First-principles data

formula; space group; case; theory; remark; result
amorphous Na2Si2O5; -; one N2 molecule, at one cell's lowest site, centred 2.44 Å from the nearest atom of the undisturbed glass, closest contact N to Na 2.48 Å; PBE0-D3(BJ) on r2SCAN+rVV10 geometries; "not checked against measurements; a learned potential made the glass"; solution energy (from the free gas, negative if bound) -0.03 eV
RuTi; Pm-3m; Ag_Ti, rich limits set by the pure elements or spontaneous vacancies, ignoring other compounds; PBEsol on r2SCAN geometries; "not checked against measurements; may not be converged with the cell's size"; "solution energy (Ru-rich, Ag from bulk Ag) 1.01 eV; solution energy (Ti-rich, Ag from bulk Ag) 2.52 eV"
TaSi2; P6_222; boron trapped by the tantalum vacancy, B next to 4 Si, including the vacancy's formation, B taken from α-rhombohedral B, removed Ta referred to the pure element; PBEsol on rescaled r2SCAN geometries; not checked against measurements; solution energy (without zero-point energy) 4.32 eV
gallium interstitial in hydrogenated SiCN glass, 21 at.% hydrogen; -; charge 0, mean over cells' lowest sites; HSE06 on r2SCAN geometries; "not checked against measurements; the glass is a bond-switching model; the guest binds to a flaw of the glass in some cells; the glass settled further in some cells"; solution energy (against a free Ga atom) -1.63 eV
TaN; P-62m; Mn_i; PBEsol on r2SCAN geometries; "not checked against measurements; may not be converged with the cell's size"; solution energy (against bulk Mn) 6.81 eV
Ta4N5; I4/m; H_i, most stable site, H taken from H2 gas; RPBE on rescaled r2SCAN geometries; not checked against measurements; "solution energy (without zero-point energy) 1.33 eV; solution energy (with zero-point energy from r2SCAN) 1.51 eV"
an extra Bi atom in amorphous Ir45Ta55; -; relaxed from the largest voids, mean over sites; RPBE on r2SCAN geometries; "not checked against measurements; a learned potential made the glass"; "solution energy (against bulk Bi) 2.31 eV; solution energy at the easiest hop's saddle (against bulk Bi) 3.87 eV"
Ni2Al3; P-3m1; Ge on Ni's site, rich limits set by the pure elements or spontaneous vacancies, ignoring other compounds; optB86b-vdW on r2SCAN geometries; not checked against measurements; "solution energy (Ni-rich, Ge from bulk Ge) 2.04 eV; solution energy (Al-rich, Ge from bulk Ge) 0.50 eV"
VN; P-6m2; Zn_N, rich limits set by the pure elements or spontaneous vacancies, ignoring other compounds; RPBE on r2SCAN geometries; "not checked against measurements; a structure wasn't relaxed in its final electronic state"; "solution energy (V-rich, Zn from bulk Zn) 6.53 eV; solution energy (N-rich, Zn from bulk Zn) 8.47 eV"
Au_i in amorphous SiO2; -; charge +1, Fermi level at mid-gap, mean over cells' lowest sites; r2SCAN+rVV10 on r2SCAN geometries; "not checked against measurements; a learned potential made the glass"; "solution energy (against bulk Au) 3.02 eV; solution energy (against a free Au atom) -0.80 eV"
isolated Ge atom dissolved interstitially in a-C:H (H atomic fraction 36%); -; charge 0, mean over cells' lowest sites; PBEsol on r2SCAN geometries; "not checked against measurements; the glass is a bond-switching model; the glass settled further in some cells"; "solution energy (against bulk Ge) 1.77 eV; solution energy (against a free Ge atom) -2.38 eV"
Ag_i in amorphous Al3O3N; -; charge +2, Fermi level at mid-gap, mean over cells' lowest sites; DFT (r2SCAN); "not checked against measurements; a learned potential made the glass; charge or spin leaves the guest in some cells"; "solution energy (against bulk Ag) 3.33 eV; solution energy (against a free Ag atom) 0.46 eV"
MoP; P-6m2; oxygen trapped by the phosphorus vacancy, O next to 3 Mo, including the vacancy's formation, O taken from H2O with release of H2, removed P referred to the pure element; RPBE on rescaled r2SCAN geometries; not checked against measurements; "solution energy (without zero-point energy) 3.29 eV; solution energy (with zero-point energy from r2SCAN) 3.07 eV"
IrAl; Pm-3m; Mg_Ir; DFT (r2SCAN); "not checked against measurements; the ideal crystal is unstable in this method"; solution energy (against bulk Mg and bulk Ir) 1.94 eV
amorphous Sc2O3; -; one triplet O2 molecule, at one cell's lowest site, centred 1.01 Å from the nearest atom of the undisturbed glass, closest contact O to Sc 2.21 Å; rev-vdW-DF2 on r2SCAN+rVV10 geometries; "not checked against measurements; a learned potential made the glass; bonds of the glass change; the search can miss sites where the gas takes an electron or reacts; the gas is partly an ion, which semilocal DFT favours; some of the gas's spin passes to the glass"; solution energy (from the free gas, negative if bound) 1.33 eV
Ti2N; P4_2/mnm; Y_Ti, rich limits set by the pure elements or spontaneous vacancies, ignoring other compounds; DFT (r2SCAN); not checked against measurements; "solution energy (Ti-rich, Y from bulk Y) 2.02 eV; solution energy (N-rich, Y from bulk Y) -0.19 eV"
Ni2Si; Pnma; Zr on Si's site; RPBE on r2SCAN geometries; not checked against measurements; solution energy (against bulk Zr and bulk Si) 1.11 eV
TiSi2; Cmcm; argon trapped by the titanium vacancy, Ar next to 10 Si and 2 Ti, including the vacancy's formation, Ar taken from Ar gas, removed Ti referred to the pure element; DFT (r2SCAN); not checked against measurements; "solution energy (without zero-point energy) 9.56 eV; solution energy (with zero-point energy) 9.61 eV"
NiSi2; Fm-3m; Na_Ni; DFT (r2SCAN); not checked against measurements; solution energy (against bulk Na and bulk Ni) 6.40 eV
Re; P6_3/mmc; F–vacancy complex, F next to 3 Re, including the vacancy's formation, F taken from F2 gas; RPBE on rescaled r2SCAN geometries; not checked against measurements; "solution energy (without zero-point energy) 2.00 eV; solution energy (with zero-point energy from r2SCAN) 2.03 eV"
amorphous Zr2Al2O7; -; one triplet O2 molecule, at one cell's lowest site, centred 1.73 Å from the nearest atom of the undisturbed glass, closest contact O to O 2.46 Å; PBE0-D3(BJ) on r2SCAN+rVV10 geometries; "not checked against measurements; a learned potential made the glass; bonds of the glass change; the search can miss sites where the gas takes an electron or reacts"; solution energy (from the free gas, negative if bound) 0.98 eV
MoSi2; I4/mmm; Zr on Si's site; DFT (r2SCAN); "not checked against measurements; may not be converged with the cell's size"; solution energy (against bulk Zr and bulk Si) 2.01 eV
Mo3Si; Pm-3n; argon trapped by the molybdenum vacancy, Ar next to 10 Mo and 4 Si, including the vacancy's formation, Ar taken from Ar gas, removed Mo referred to the pure element; RPBE on rescaled r2SCAN geometries; not checked against measurements; "solution energy (without zero-point energy) 9.02 eV; solution energy (with zero-point energy from r2SCAN) 9.06 eV"
Ta4N3; I4/mmm; Ag_Ta, vacancy-ordered rock-salt structure, the lowest of the inequivalent sites; PBEsol on r2SCAN geometries; not checked against measurements; solution energy (against bulk Ag and bulk Ta) 3.11 eV
ZrSi2; Cmcm; fluorine trapped by the silicon vacancy, the lowest of the inequivalent Si sites, F next to 2 Zr and 3 Si, including the vacancy's formation, F taken from HF with release of H2, removed Si referred to the pure element; PBEsol on rescaled r2SCAN geometries; not checked against measurements; "solution energy (without zero-point energy) 1.54 eV; solution energy (with zero-point energy from r2SCAN) 1.47 eV"
Li_i in amorphous TiB2; -; relaxed from the largest voids, mean over sites; PBEsol on r2SCAN geometries; "not checked against measurements; a learned potential made the glass; the glass settled further at some sites"; solution energy (against bulk Li) -0.33 eV
vanadium aluminum carbide; P6₃/mmc; C-site Mn; RPBE on r2SCAN geometries; not checked against measurements; solution energy (against bulk Mn and diamond) 4.71 eV
V2N; P-31m; Bi_N, the lowest of the inequivalent sites; RPBE on r2SCAN geometries; not checked against measurements; solution energy (against bulk Bi and N2) 10.12 eV
Zr_i in amorphous HfO2; -; charge +4, Fermi level at mid-gap, mean over cells' lowest sites; HSE06 on r2SCAN geometries; "not checked against measurements; a learned potential made the glass"; solution energy (against a free Zr atom) -10.25 eV
TiC; Fm-3m; Sc_Ti; DFT (r2SCAN); not checked against measurements; solution energy (against bulk Sc and bulk Ti) 1.31 eV
an extra Re atom in amorphous Cu50Ta50; -; relaxed from the largest voids, mean over sites; RPBE on r2SCAN geometries; "not checked against measurements; a learned potential made the glass"; solution energy (against bulk Re) 0.72 eV
excess Ir atom dissolved in porous OSG (SiCOH) at two methyl groups per three Si; -; charge +2, Fermi level at mid-gap, mean over cells' lowest sites; DD-PBE0 on r2SCAN geometries; "not checked against measurements; the glass is a bond-switching model; this method may prefer other sites"; solution energy (against a free Ir atom) 0.62 eV